Simulation summary

Compound; Space group; System; Functional; Result
MgCoO2; No. 123; -; rigid-ion Morse (force field); average volume per atom 11 Å³/atom
Cd4HfSnO8; No. 10; +1% biaxial strain in the (010) plane, other dimensions held; MACE-MPA-0 (machine-learned potential); "E_strain 2.514 meV/atom; mean in-plane stress (negative in compression) 2.937 GPa"
In2GaAl3N6; No. 8; +1.5% biaxial strain in the (001) plane; PBEsol; average electron effective mass 0.19 m0
Hf3SiO8; No. 10; at 10 GPa; vdW-DF-C09; average electron effective mass 0.62 m0